Calculated properties

Formula, Symmetry, Case, Theory, Remark, Result
MgO, Fm-3m, "Ga on Mg's site next to a vacancy of Mg, charge +1, spin 1, about C2v symmetry, nucleus: O with 6 Mg at 2.08 to 2.15 Å, 2.93 Å from the atom with the most spin, mean of 4 alike", HSE06, -, isotropic ¹⁷O hyperfine coupling a -1.20 MHz; axial ¹⁷O hyperfine coupling b (A∥ = a + 2b) -2.69 MHz; quadrupole coupling eQVzz/h of ¹⁷O -0.72 MHz; field-gradient asymmetry η 0.50; net spin on the atom (in its Voronoi cell) 0.029 electrons; net s spin on the atom (in its PAW sphere) 0.001 electrons
quartz-type germanium dioxide, -, "Al–Si complex (AlGe–SiGe), charge 0, spin 1/2, about C1 symmetry, nucleus: O with 1 Al at 1.72 Å and 1 Ge at 1.72 Å, 2.68 Å from the atom with the most spin", r2SCAN on HSE06 geometries, "HSE06, which gave the structure, may spread the hole too far; in a test radical the isotropic part was over 25% off the all-electron value", isotropic ¹⁷O hyperfine coupling a -22.4 MHz; axial ¹⁷O hyperfine coupling b (A∥ = a + 2b) -27.7 MHz
monoclinic HfO2, P21/c, "S on O's site next to a vacancy of O, charge -1, spin 1/2, on the O site with 3 Hf at a mean 2.08 Å and the O site with 3 Hf at a mean 2.08 Å, about C1 symmetry, nucleus: O with 4 Hf at 2.14 to 2.26 Å, 2.14 Å from the atom with the most spin", HSE06, this charge is never the stable one, isotropic ¹⁷O hyperfine coupling a -2.37 MHz; axial ¹⁷O hyperfine coupling b (A∥ = a + 2b) -6.22 MHz; net spin on the atom (in its Voronoi cell) 0.074 electrons; net p spin on the atom (in its PAW sphere) 0.017 electrons
beta-Ga2O3, C2/m, "Li on Ga's site next to a vacancy of O, charge +1, spin 1/2, on the Ga site with 4 O at a mean 1.84 Å and the O site with 3 Ga at a mean 1.91 Å, about C1 symmetry, nucleus: O with 3 Ga at 1.86 to 1.90 Å, 2.9 Å from the atom with the most spin", HSE06, -, isotropic ¹⁷O hyperfine coupling a -4.04 MHz; axial ¹⁷O hyperfine coupling b (A∥ = a + 2b) -5.03 MHz; quadrupole coupling eQVzz/h of ¹⁷O 6.11 MHz; field-gradient asymmetry η 0.27; net spin on the atom (in its Voronoi cell) 0.025 electrons; net s spin on the atom (in its PAW sphere) 0.001 electrons
monoclinic zirconia, #14, "La–Ta complex (LaZr–TaZr), charge +1, spin 1/2, about C1 symmetry, nucleus: O with 3 Zr at 2.06 to 2.16 Å, 2.79 Å from the atom with the most spin", DD-PBE0 on HSE06 geometries, "a lower, rearranged state exists", isotropic ¹⁷O hyperfine coupling a -3.58 MHz; axial ¹⁷O hyperfine coupling b (A∥ = a + 2b) -3.95 MHz; net spin on the atom (in its Voronoi cell) 0.022 electrons
α-Al2O3, R-3c, "Tc on Al's site, charge +3, spin 1/2, about C1 symmetry, nucleus: O with 3 Al at 1.92 to 2.10 Å and 1 Tc at 1.97 Å, 1.97 Å from the atom with the most spin", DD-PBE0 on HSE06 geometries, -, isotropic ¹⁷O hyperfine coupling a -5.35 MHz; axial ¹⁷O hyperfine coupling b (A∥ = a + 2b) -8.43 MHz; quadrupole coupling eQVzz/h of ¹⁷O 3.60 MHz; net spin on the atom (in its Voronoi cell) 0.046 electrons
rutile titanium dioxide, #136, "Al–F complex (AlTi–FO), charge +1, spin 1/2, about C1 symmetry, nucleus: O with 2 Ti at 1.90 to 1.99 Å and 1 Al at 1.92 Å, 2.67 Å from the atom with the most spin", HSE06, -, isotropic ¹⁷O hyperfine coupling a -6.00 MHz; axial ¹⁷O hyperfine coupling b (A∥ = a + 2b) -4.34 MHz; net spin on the atom (in its Voronoi cell) 0.023 electrons; net s spin on the atom (in its PAW sphere) 0.001 electrons; net p spin on the atom (in its PAW sphere) 0.021 electrons
ordered Hf0.5Zr0.5O2, #7, "Ta incorporated on the Hf sublattice (TaHf), polar orthorhombic phase, Hf and Zr in alternate (001) planes, charge -1, spin 1, about C1 symmetry, nucleus: O with 2 Zr at 2.03 to 2.17 Å and 1 Hf at 2.10 Å, 3.57 Å from the atom with the most spin", DD-PBE0 on HSE06 geometries, -, isotropic ¹⁷O hyperfine coupling a -5.50 MHz; axial ¹⁷O hyperfine coupling b (A∥ = a + 2b) -1.08 MHz; quadrupole coupling eQVzz/h of ¹⁷O 1.44 MHz; net spin on the atom (in its Voronoi cell) 0.027 electrons